First-principles data

Crystal	Symmetry	observed	Method	Calculated band gap Eg [eV]
BeV4Se7S	R3m	-	HSE	0.94
MgGeP2	P-4m2, tetragonal	MgGeP2 (sphalerite, F-43m): band gap 2.0 eV	r²SCAN	0.57